Computed values

## wurtzite AlN [P63mc], Ga on Al's site next to interstitial H, charge 0, spin 1/2, about Cs symmetry, nucleus: Al with 4 N at 1.88 to 1.90 Å, 3.97 Å from the atom with the most spin, mean of 2 alike
hybrid DFT (HSE06) results
remark: this charge is never the stable one
²⁷Al quadrupolar coupling constant: 1.77 MHz
EFG asymmetry (V_xx − V_yy)/V_zz: 0.34
spin-up minus spin-down electron count in the atom's Voronoi cell: 0.011 electrons
integrated s spin density inside the atomic PAW sphere: 0.003 electrons
p-orbital spin population in the atom's PAW sphere: 0.006 electrons
atomic d spin population ρ_d (PAW sphere): 0.002 electrons